When the platinum palladium silicide PtPdSi2 in P2_1/m, monoclinic is calculated with PET-OMat-S (machine-learned potential), the bulk modulus is 157 GPa.
We ran DFT-PBEsol on TiSiC2 in R3m, rhombohedral and found that its bulk modulus is 190 GPa.
We ran MACE-MPA-0 (machine-learned potential) on the titanium aluminum gallium oxide TiAlGa2O6 in R3, rhombohedral and found that its bulk modulus is 191 GPa.
When In4AlGaP4As2 in C222, orthorhombic is calculated with DFT-PBEsol, the bulk modulus is 68 GPa.
We ran PBE+D3(BJ) on InGaS2 in R3m and found that its bulk modulus is 32 GPa.
When the Co-Cu-Sn compound CoCuSn2 in P-3m1, trigonal is calculated with PET-OMat-S (machine-learned potential), the bulk modulus is 96 GPa.
We ran MACE-MPA-0 (machine-learned potential) on the yttrium tantalum oxide YTaO4 in P2_1, monoclinic and found that its bulk modulus is 157 GPa.
When Na4SiGeSO5 in Cm is calculated with SevenNet-l3i5 (machine-learned potential), the bulk modulus is 46 GPa.
When Zn2SeS in P-4m2, tetragonal is calculated with SevenNet-l3i5 (machine-learned potential), the bulk modulus is 65 GPa.
When CsSrCl3 in Cmcm is calculated with MACE-MPA-0 (machine-learned potential), the bulk modulus is 17 GPa.
We ran MACE-MPA-0 (machine-learned potential) on the scandium aluminum oxide ScAlO3 in R3c, rhombohedral and found that its bulk modulus is 180 GPa. When ScAlO3 (orthorhombic perovskite, Pnma) is measured, the bulk modulus is 218 GPa (298 K).
When the yttrium scandium nitride Y2Sc3N5 in I4/mmm, tetragonal is calculated with PET-OMat-S (machine-learned potential), the bulk modulus is 170 GPa.
We ran DFT-r2SCAN on Sc4Pd3PtSb4 in P-43m and found that its bulk modulus is 112 GPa.
When the Ti-Co compound Ti5Co in R-3m, rhombohedral is calculated with MEAM (force field) (remark: doubtful: it relaxed to a cell whose proportions differ from the given one's by over 8%), the bulk modulus is 123 GPa.
We ran PET-OMAD-S (machine-learned potential) on the yttrium indium gallium nitride Y2InGa3N6 in P31m, trigonal and found that its bulk modulus is 137 GPa.
When RhCo in P63/mmc is calculated with PET-OMat-S (machine-learned potential), the bulk modulus is 133 GPa.
We ran DFT-PBE on Na3SbSe3S in R3m and found that its bulk modulus is 18 GPa.
When the niobium molybdenum rhenium sulfide NbMoReS6 in Cm, monoclinic is calculated with r²SCAN+D3(BJ)-ATM, the bulk modulus is 54 GPa.
When Zn8S6SeTe in Cm, monoclinic is calculated with SevenNet-l3i5+D3(BJ) (machine-learned potential), the bulk modulus is 69 GPa.
When the Cu-Ga-Sn compound Cu6GaSn in P-6m2, hexagonal is calculated with PET-OMat-S (machine-learned potential), the bulk modulus is 113 GPa.
When zinc blende HgSe is calculated with PET-OMat-S (machine-learned potential), the bulk modulus is 39 GPa. In the lab, it shows a bulk modulus of 51.7 GPa (zincblende).
We ran DFT-PBEsol on Si2SnGe in P-4m2, tetragonal and found that its bulk modulus is 70 GPa.
When the magnesium cadmium zinc oxide MgCdZn2O4 in Amm2, orthorhombic is calculated with DFT (LDA), the bulk modulus is 124 GPa.
We ran PET-OMAD-S (machine-learned potential) on Sc4InAl3N8 in P2/m and found that its bulk modulus is 199 GPa.